Simulation summary

When the reaction Ru(tmm)(CO)3 → Ru(tmm)(CO)2* + CO (Ru(tmm)(CO)3 = tricarbonyl(trimethylenemethane)ruthenium) on dried a-SiO<sub>2</sub> with strained, exposed Si sites and 1.4 free OH/nm² (surface cell area 1.45 nm², p = 10 Pa) is calculated with transition-state theory on rev-vdW-DF2//r²SCAN+rVV10 (remark: this method missed its lab check on sticking probabilities; a lower path may exist; one patch of a glass that a learned potential made; the slab has a lower form; with estimated vibrations), the log10(net TOF / s⁻¹) at 150 °C, without competing reactions is -16.8, the log10(net TOF / s⁻¹) at 250 °C, without competing reactions is -13.8, the log10(net TOF / s⁻¹) at 350 °C, without competing reactions is -11.8 and the log10(net TOF / s⁻¹) at 450 °C, without competing reactions is -10.2.